Formula & Symmetry & System & Functional & Remark & Result \\
\hline
3R-MoS2 & R3m & F on S's site, on the 3a site with 3 Mo neighbours at a mean 2.40 Å & r2SCAN+rVV10 with HSE06 band edges & a charge may not be stable; this method missed its lab check & ε(0/-) − E$_{v}$ 1.35 eV; E$_{c}$ − ε(0/-) 0.08 eV \\
4H-SiC & P63mc & Os on Si's site, on the quasi-cubic site of Si, net spin 1 μB at charge +1 and 0 μB at charge 0, in a metastable form at charge 0 & DD-r2SCAN & - & ε(+/0) − E$_{v}$ 1.27 eV; E$_{c}$ − ε(+/0) 2.24 eV \\
H_ad on free-standing ML 2H-MoSe$_{2}$ & - & - & hybrid DFT (HSE06) & the same atoms are lower as another defect; such values missed their lab check & ε(+/0) − E$_{v}$ 0.91 eV; E$_{c}$ − ε(+/0) 1.07 eV; vacuum-referenced (+1/0) charge transition level -4.81 eV; ε(0/-) − E$_{v}$ 1.76 eV; E$_{c}$ − ε(0/-) 0.21 eV; vacuum-referenced (0/-1) charge transition level -3.96 eV \\
polar orthorhombic zirconia & - & Re$_{Zr}$ & hybrid DFT (HSE06) & spin-orbit coupling matters here, and is left out; less sure for a partly filled d or f shell; the host's gap may be too narrow & ε(+/0) − E$_{v}$ 2.96 eV; E$_{c}$ − ε(+/0) 2.56 eV; ε(0/-) − E$_{v}$ 4.35 eV; E$_{c}$ − ε(0/-) 1.18 eV; ε(-/3-) − E$_{v}$ 4.72 eV; E$_{c}$ − ε(-/3-) 0.81 eV \\
extra Cu atom in OSG (SiCOH) with a methyl group on every Si & - & mean over cells' lowest sites & PBEsol on r2SCAN geometries & not checked against measurements; the glass is a bond-switching model; inside a band & ε(2+/+) − E$_{v}$ -0.61 eV \\
cuprite (cuprous oxide) & - & C$_{O}$ & hybrid DFT (HSE06) & spin-orbit coupling matters here, and is left out & ε(0/-) − E$_{v}$ 0.87 eV; E$_{c}$ − ε(0/-) 1.16 eV; ε(-/2-) − E$_{v}$ 1.71 eV; E$_{c}$ − ε(-/2-) 0.32 eV \\
B-tantalum pentoxide & - & Al$_{Ta}$ & hybrid DFT (HSE06) & a charge may not be stable; the host's gap is unsure & ε(0/-) − E$_{v}$ 1.19 eV; E$_{c}$ − ε(0/-) 3.57 eV; ε(-/2-) − E$_{v}$ 1.26 eV; E$_{c}$ − ε(-/2-) 3.50 eV \\
β-silicon nitride & - & (Al$_{Si}$ + H$_{i}$) complex, in its lowest form at each charge & DFT (r2SCAN) & the pair may not be bound; not checked against measurements & ε(0/2-) − E$_{v}$ 3.35 eV; shift per unit pressure of the (0/-2) defect level measured from the valence band edge, E$_{T}$ − E$_{V}$ 10 meV/GPa; d[E$_{C}$ − ε(0/-2)]/dP 5 meV/GPa \\
monoclinic Al$_{7}$BN$_{8}$ & Cm & Mo$_{Al}$, an ordered alloy, on the 4b site with 4 N neighbours at a mean 1.90 Å & G0W0 from r2SCAN + r2SCAN relaxation energies & less sure for a partly filled d or f shell; an unsure finite-size correction; the host's gap may be too narrow; not converged with the cell's size; not checked against measurements & ε(3+/2+) − E$_{v}$ 1.91 eV \\
N-for-O substitution in amorphous Ga-Zn oxide with 1 Ga to every 1 Zn & - & at an O site originally bonded to Ga at 1.79 Å, Zn at 1.90 Å, Zn at 1.95 Å & hybrid DFT (HSE06) & a learned potential made the glass; not checked against measurements, and a related check on crystals missed; one site in one model; includes a lasting rearrangement of the glass & ε(+/-) − E$_{v}$ 1.70 eV \\
O_i in a-In-Ga-Zn-O (In:Ga:Zn = 3:1:1) & - & at a site where it rests at charge 0 as a peroxide ion, with O bonded to In at 2.11 Å, In at 2.11 Å, and O bonded to Zn at 2.06 Å, In at 2.15 Å & DFT (r2SCAN) & a learned potential made the glass; not checked against measurements, and a related check on crystals missed; one site in one model & ε(0/2-) − E$_{v}$ 0.49 eV \\
Ir on Pt's site beside a vacancy of Se in free-standing monolayer 1T-PtSe2 & - & - & rev-vdW-DF2 & such values missed their lab check & ε(+/0) − E$_{v}$ -0.01 eV; E$_{c}$ − ε(+/0) 1.31 eV; vacuum-referenced (+1/0) charge transition level -5.87 eV; ε(0/-) − E$_{v}$ 0.84 eV; E$_{c}$ − ε(0/-) 0.47 eV; vacuum-referenced (0/-1) charge transition level -5.02 eV \\
α-calcium fluoride & - & P$_{Ca}$ & DD-RSH-CAM & the host's gap may be too wide & ε(2-/4-) − E$_{v}$ 10.82 eV; E$_{c}$ − ε(2-/4-) 2.53 eV \\
2H-tungsten diselenide & - & Pb$_{W}$ & hybrid DFT (HSE06) & spin-orbit coupling matters here, and is left out & ε(0/-) − E$_{v}$ 0.61 eV; E$_{c}$ − ε(0/-) 0.91 eV; ε(-/2-) − E$_{v}$ 1.13 eV; E$_{c}$ − ε(-/2-) 0.38 eV \\
monoclinic gallium oxide & - & Bi$_{Ga}$, on the 4i site with 6 O neighbours at a mean 2.00 Å & r2SCAN with HSE06 band edges & spin-orbit coupling matters here, and is left out; the host's gap may be too narrow & ε(2+/+) − E$_{v}$ 1.82 eV; E$_{c}$ − ε(2+/+) 2.38 eV; ε(+/0) − E$_{v}$ 2.12 eV; E$_{c}$ − ε(+/0) 2.08 eV \\
N occupying the oxygen site in amorphous 1:3:2 In-Ga-Zn oxide & - & at an O site originally bonded to Ga at 1.85 Å, Ga at 1.87 Å, Ga at 1.89 Å & DFT (r2SCAN) & a learned potential made the glass; not checked against measurements, and a related check on crystals missed; one site in one model & ε(+/-) − E$_{v}$ 0.41 eV \\
alpha-quartz SiO2 & P3221 & Mg on Si's site next to interstitial H, net spin 0 μB at charge +1 and 1 μB at charge 0, in a metastable form at charge 0 & HISS & it has rearranged away from the named sites; this method missed its lab check & ε(+/0) − E$_{v}$ 2.36 eV; E$_{c}$ − ε(+/0) 6.61 eV \\
monoclinic ordered Hf$_{0.5}$Zr$_{0.5}$O$_{2}$ & Pc & (N$_{O}$ + Si$_{Hf}$) complex, an ordered alloy, in its lowest form at each charge & hybrid DFT (HSE06) & its two charges lie on unlike sites or axes; not checked against measurements & ε(3+/2+) − E$_{v}$ 2.18 eV; shift per unit pressure of the (+3/+2) defect level measured from the valence band edge, E$_{T}$ − E$_{V}$ 26 meV/GPa; d[E$_{C}$ − ε(+3/+2)]/dP -15 meV/GPa \\
zircon-type hafnium silicate & - & v$_{Si}$, net spin 1 μB at charge -3 and 0 μB at charge -4, in a metastable form at charge -4 & hybrid DFT (HSE06) & one charge is never the lowest (negative U) & ε(3-/4-) − E$_{v}$ 3.06 eV; E$_{c}$ − ε(3-/4-) 4.19 eV \\
O_i in amorphous In$_{2}$O$_{3}$ & - & mean over sites & hybrid DFT (HSE06) & a learned potential made the glass; not checked against measurements, and a related check on crystals missed & ε(0/2-) − E$_{v}$ 1.51 eV \\
monoclinic hafnium oxide & P2$_{1}$/c & Mg$_{Hf}$ & DD-RSH-CAM & - & ε(0/2-) − E$_{v}$ 2.05 eV; E$_{c}$ − ε(0/2-) 4.73 eV \\
diamond cubic Si & Fd-3m & interstitial Rh, net spin 1 μB at charge 0 and 0 μB at charge -1 & DFT (r2SCAN) & this method missed its lab check & ε(0/-) − E$_{v}$ 0.34 eV; E$_{c}$ − ε(0/-) 0.43 eV \\
CH occupying one selenium site in suspended monolayer InSe & - & - & dielectric-dependent range-separated hybrid r2SCAN & such values missed their lab check & ε(+/0) − E$_{v}$ 0.83 eV; E$_{c}$ − ε(+/0) 2.34 eV; vacuum-referenced (+1/0) charge transition level -6.11 eV; ε(0/-) − E$_{v}$ 1.21 eV; E$_{c}$ − ε(0/-) 1.96 eV; vacuum-referenced (0/-1) charge transition level -5.73 eV \\
monoclinic ordered Sc$_{0.125}$Al$_{0.875}$N & Cm & W$_{i}$, an ordered alloy & DD-RSH-CAM & a lower state may be missing; spin-orbit coupling matters here, and is left out; less sure for a partly filled d or f shell; this method missed its lab check & ε(2+/+) − E$_{v}$ 3.53 eV; E$_{c}$ − ε(2+/+) 2.49 eV; ε(+/0) − E$_{v}$ 4.85 eV; E$_{c}$ − ε(+/0) 1.16 eV \\